{"formula": "rearranged form of fluorinated wurtzite ZnO(10-10), with F", "case": "recoil ejection of O from the surface, kick 25° from the outward normal at a random open azimuth to the O atom, which has 3 O-Zn bonds to the surface and lies 1.73 Å below the highest atom, 1.34 nm² cell at 0 K, one trajectory after a recoil of 7.681 eV", "xc": "r2SCAN molecular dynamics", "O height change z(6.72 fs) − z(0) [angstrom]": 0.57, "O height change z(13.41 fs) − z(0) [angstrom]": 1.05, "O height change z(22.23 fs) − z(0) [angstrom]": 1.51, "O height change z(35.85 fs) − z(0) [angstrom]": 2.01, "O height change z(55.68 fs) − z(0) [angstrom]": 2.52, "O height change z(81.44 fs) − z(0) [angstrom]": 3.04}
{"formula": "fluorinated bixbyite In2O3(111), with 3.4 bridging F per nm²", "case": "recoil ejection of O from the surface, kick along the outward normal to the O atom, which has 3 O-In bonds to the surface and lies 0.63 Å below the highest atom, 1.78 nm² cell at 0 K, one trajectory after a recoil of 6.958 eV", "xc": "r2SCAN molecular dynamics", "O height change z(5.99 fs) − z(0) [angstrom]": 0.54, "O height change z(12.8 fs) − z(0) [angstrom]": 1.07, "O height change z(20.12 fs) − z(0) [angstrom]": 1.50, "O height change z(31.84 fs) − z(0) [angstrom]": 2.02, "O height change z(46.86 fs) − z(0) [angstrom]": 2.53, "O height change z(67.73 fs) − z(0) [angstrom]": 3.06}
{"formula": "reconstructed clean m-ZrO₂(001) surface", "case": "recoil ejection of O from the surface, outward normal impulse on an outermost oxygen atom bound to the surface via 2 zirconium neighbors, recoil energy 10.22 eV, one trajectory in a 1.07 nm² simulation cell at 0 K", "xc": "r2SCAN molecular dynamics", "O height change z(4.99 fs) − z(0) [angstrom]": 0.54, "O height change z(10.82 fs) − z(0) [angstrom]": 1.07, "O height change z(16.99 fs) − z(0) [angstrom]": 1.50, "O height change z(26.04 fs) − z(0) [angstrom]": 2.03, "O height change z(37.22 fs) − z(0) [angstrom]": 2.55, "O height change z(50.97 fs) − z(0) [angstrom]": 3.07}